Simulation summary

Within optB88-vdW//rev-vdW-DF2, the reaction CN* → C* + N* on Al/Ni-terminated NiAl(110) (remark: the same calculation in rev-vdW-DF2 missed its lab check) is found to have an activation energy (E_a) relative to the adsorbed reactant state of 1.87 eV. Within optB88-vdW//rev-vdW-DF2, the reaction H2* → 2 H* on Ir(111) precovered with 2.5 (MeCp) per nm² (surface cell area 1.61 nm²) (remark: the same calculation in rev-vdW-DF2 missed its lab check on clean surfaces' barriers; the saddle is mainly another motion than the bond's breaking) is found to have an activation energy (E_a) relative to the adsorbed reactant state of 0.41 eV, an activation barrier for the back reaction starting from separately adsorbed products of 1.11 eV and a transition-state energy relative to the gas-phase reactant of 0.32 eV. Within optB88-vdW//rev-vdW-DF2, the Nb(CH3)_ads → Nb_ads + CH3_ads step on the Si-terminated NbSi2(10-12) surface (remark: the same calculation in rev-vdW-DF2 missed its lab check; the saddle has no imaginary mode on a rigid slab; an earlier saddle may be higher; the saddle is mainly another motion than the bond's breaking) is found to have an activation energy (E_a) relative to the adsorbed reactant state of 0.51 eV. the reaction CCHCHCCHC* → CHCCHCHC* + C* on Rh(111) was studied in optB88-vdW//rev-vdW-DF2 (remark: the same calculation in rev-vdW-DF2 missed its lab check), where its activation energy (E_a) relative to the adsorbed reactant state equals 1.23 eV. Within RPBE//rev-vdW-DF2, SiBrI(ads) → SiBr(ads) + I(ads) on Si-terminated Mo3Si(110) is found to have an activation energy (E_a) relative to the adsorbed reactant state of 0.16 eV. the reaction MoO(NH)Cl2* → MoOCl2* + NH* on Mo/N-terminated β-Mo2N(001) was studied in r²SCAN+rVV10//rev-vdW-DF2 (remark: the same calculation in rev-vdW-DF2 missed its lab check), where its activation energy (E_a) relative to the adsorbed reactant state equals 1.48 eV. the reaction CH2C* → CHC* + H* on Si-terminated TiSi(210) (axes b < c < a) was studied in RPBE//rev-vdW-DF2, where its activation energy (E_a) relative to the adsorbed reactant state equals 1.17 eV. the loss of one H atom from adsorbed CCCHCHCHO to the Cu(111) surface, leaving CCCHCCHO* and H* was studied in rev-vdW-DF2 (remark: this method missed its lab check), where its activation energy (E_a) relative to the adsorbed reactant state equals 1.09 eV. the transfer of one (CH3)3CN ligand from adsorbed Mo((CH3)3CN)2 to the Mo(111) surface (leaving adsorbed Mo((CH3)3CN)) was studied in r²SCAN+rVV10//rev-vdW-DF2 (remark: the same calculation in rev-vdW-DF2 missed its lab check), where its activation energy (E_a) relative to the adsorbed reactant state equals 1.34 eV. Within rev-vdW-DF2, HCHO(ads) → CH2(ads) + O(ads) on Si-terminated CoSi2(111) (remark: this method missed its lab check) is found to have an activation energy (E_a) relative to the adsorbed reactant state of 0.53 eV and a transition-state energy relative to the gas-phase reactant of -0.69 eV. Within r²SCAN+rVV10//rev-vdW-DF2, the reaction Ti(C2H5)I3* → TiI3* + C2H5* on Al-terminated Al3Ti(110) (remark: the same calculation in rev-vdW-DF2 missed its lab check; may include the slab's own magnetism; the saddle has no imaginary mode on a rigid slab) is found to have an activation energy (E_a) relative to the adsorbed reactant state of 0.33 eV. the dissociation of CHNH* into HCN* and H* on the Si-terminated HfSi(210) surface (lattice parameters b < c < a) was studied in RPBE//rev-vdW-DF2, where its activation energy (E_a) relative to the adsorbed reactant state equals 1.40 eV. Within optB88-vdW//rev-vdW-DF2, H loss from SiHN(C(CH3)(NCH(CH3)2))(CH(CH3)2)* to give SiN(C(CH3)(NCH(CH3)2))(CH(CH3)2)* and H* on Ni-terminated δ-Ni2Si(100) (cell with b < a < c) (remark: the same calculation in rev-vdW-DF2 missed its lab check; the surface itself rearranges) is found to have an activation energy (E_a) relative to the adsorbed reactant state of 0.00 eV. the reaction Zr(N(CH3)2)2* → Zr(CH3NCH2)(N(CH3)2)* + H* on Si-terminated ZrSi2(021) (axes c < a < b) was studied in RPBE//rev-vdW-DF2 (remark: the barrier may be too low, as DFT didn't follow the whole path), where its activation energy (E_a) relative to the adsorbed reactant state equals 1.04 eV. Within rev-vdW-DF2, SiFI3(ads) → SiI3(ads) + F(ads) on Si-terminated TaSi2(10-12) (remark: this method missed its lab check; the path may rise further; only an estimate, as no saddle converged; further bonds break past the saddle) is found to have an activation energy (E_a) relative to the adsorbed reactant state of 0.38 eV and a transition-state energy relative to the gas-phase reactant of -0.28 eV. the reaction Pt(MeCp)(CH3)3* → Pt(MeCp)(CH2)(CH3)2* + H* on Si-terminated PtSi(011) (axes b < a < c) was studied in RPBE//rev-vdW-DF2, where its activation energy (E_a) relative to the adsorbed reactant state equals 1.64 eV and its transition-state energy relative to the gas-phase reactant equals 1.71 eV.